Simulation summary

Task: estimate the DFT-PBEsol result for a substitutional gold impurity at the copper site (Au_Cu) in niobium copper silicide (Nb4CuSi) in P4/mcc, tetragonal (sublattice concentration 1/4).
Answer: density of states within about 0.4 eV of the Fermi energy 0.878 states/eV per atom

Task: estimate the TASK result for W substituting for Ti (site 1 of 2) in Ti4TaNb3Ru8 in R-3m (25% W).
Answer: density of states within about 0.4 eV of the Fermi energy 0.666 states/eV per atom

Task: estimate the DFT-PBEsol result for a neutral gold vacancy (V_Au) (site 4 of 7) in PdAu14In intermetallic in Amm2, orthorhombic (32-site supercell).
Answer: density of states within about 0.4 eV of the Fermi energy 0.294 states/eV per atom

Q: What does DFT (r2SCAN) give for Ti4Cu2Al3Pt intermetallic in Amm2, orthorhombic?
A: The density of states within about 0.4 eV of the Fermi energy is 0.622 states/eV per atom, the spin polarization near EF is 3.71 % and the largest on-site spin moment is 0.651 μ_B.